Calculated properties

monoclinic ZrO2 (P21/c), C on O's site next to Hf on Zr's site, charge +3, spin 1/2, on the O site with 3 Zr at a mean 2.09 Å, about C1 symmetry, nucleus: O with 1 C at 1.38 Å and 2 Zr at 2.21 to 2.22 Å, 1.38 Å from the atom with the most spin / HSE06 / ¹⁷O A-tensor eigenvalue of smallest magnitude: 6.25 MHz / intermediate-magnitude principal value of the ¹⁷O hyperfine tensor: 7.88 MHz / ¹⁷O A-tensor eigenvalue of largest magnitude: -48.7 MHz / A_iso^core(¹⁷O): 14.3 MHz
HfO2 (No. 29), substitutional Si on the Hf site next to substitutional Si on the Hf site, charge -1, spin 1/2, about C1 symmetry, nucleus: O with 1 Si at 1.65 Å and 2 Hf at 2.19 to 2.21 Å, 1.65 Å from the atom with the most spin / HSE06 (remark: this charge is never the stable one; the electron may be partly the host's own) / ¹⁷O A-tensor eigenvalue of smallest magnitude: -58.7 MHz / intermediate-magnitude principal value of the ¹⁷O hyperfine tensor: -59.9 MHz / ¹⁷O A-tensor eigenvalue of largest magnitude: -95.3 MHz / A_iso^core(¹⁷O): 8.50 MHz
theta-Al2O3, O monovacancy next to substitutional Mg on the Al site, charge 0, spin 1/2, on the O site with 3 Al at a mean 1.83 Å and the Al site with 6 O at a mean 1.93 Å, about C1 symmetry, nucleus: O with 3 Al at 1.77 to 1.85 Å, 3.42 Å from the atom with the most spin / HSE06 (remark: this charge is never the stable one) / ¹⁷O A-tensor eigenvalue of smallest magnitude: -14.0 MHz / intermediate-magnitude principal value of the ¹⁷O hyperfine tensor: -14.0 MHz / ¹⁷O A-tensor eigenvalue of largest magnitude: -22.3 MHz / A_iso^core(¹⁷O): 1.82 MHz
cubic Y2O3 (Ia-3), Si on Y's site, charge +2, spin 1/2, on the Y site with 6 O at a mean 2.28 Å, about C1 symmetry, nucleus: O with 1 Si at 1.68 Å and 3 Y at 2.48 to 2.78 Å, 2.75 Å from the atom with the most spin / HSE06 / ¹⁷O A-tensor eigenvalue of smallest magnitude: 1.89 MHz / intermediate-magnitude principal value of the ¹⁷O hyperfine tensor: 2.09 MHz / ¹⁷O A-tensor eigenvalue of largest magnitude: -27.1 MHz / A_iso^core(¹⁷O): 8.06 MHz
monoclinic Ga2O3, substitutional Mg on the Ga site next to substitutional Mg on the Ga site, charge +1, spin 3/2, on the Ga site with 6 O at a mean 2.00 Å and the Ga site with 6 O at a mean 2.00 Å, about C1 symmetry, nucleus: O with 3 Ga at 1.89 to 2.01 Å, 4.05 Å from the atom with the most spin / HSE06 / ¹⁷O A-tensor eigenvalue of smallest magnitude: -3.05 MHz / intermediate-magnitude principal value of the ¹⁷O hyperfine tensor: -3.26 MHz / ¹⁷O A-tensor eigenvalue of largest magnitude: -52.5 MHz / A_iso^core(¹⁷O): 14.2 MHz
ordered Hf0.5Zr0.5O2 (No. 7), O monovacancy next to substitutional Sr on the Hf site, polar orthorhombic phase, Hf and Zr in alternate (001) planes, charge -1, spin 1/2, on the O site with 2 Hf and 1 Zr at a mean 2.11 Å, about C1 symmetry, nucleus: O with 2 Hf at 2.09 to 2.33 Å and 2 Zr at 2.16 to 2.24 Å, 2.24 Å from the atom with the most spin / HSE06 / ¹⁷O A-tensor eigenvalue of smallest magnitude: -10.2 MHz / intermediate-magnitude principal value of the ¹⁷O hyperfine tensor: -10.4 MHz / ¹⁷O A-tensor eigenvalue of largest magnitude: -25.0 MHz / A_iso^core(¹⁷O): 3.06 MHz